First-principles data

According to Boltzmann equation in PBEsol, chalcopyrite ZnSiAs2 (space group I-42d, No. 122) (temperature: 300, grain: 20) has a mean lattice thermal conductivity at 300 K by the Boltzmann equation in PBEsol of 19.17 W/(m K), a lattice thermal conductivity in its worst direction at 300 K by the Boltzmann equation in PBEsol of 17.44 W/(m K), a ratio of the best direction's lattice thermal conductivity to the worst's at 300 K by the Boltzmann equation in PBEsol of 1.15, a mean width of the phonons, as a share of their frequency, at 300 K by the Boltzmann equation in PBEsol of 0.50 %, a share of the lattice thermal conductivity that is tunnelling between modes at 300 K by the Boltzmann equation in PBEsol of 1.00 % and a mean lattice thermal conductivity in grains of 20 nm at 300 K by the Boltzmann equation in PBEsol of 3.52 W/(m K). Experimentally, ZnSiAs2 (I-42d) has a thermal conductivity of 14 W/(m K) (298 K). According to r²SCAN, BaKPO4 (space group Pnma, No. 62) has a lattice thermal conductivity in its best direction at 300 K by the Boltzmann equation in r2SCAN of 1.24 W/(m K).